formula & symmetry & functional & static ε_r \\
\hline
trigonal FrRb2H3 & #164 & PBEsol & 9.8 \\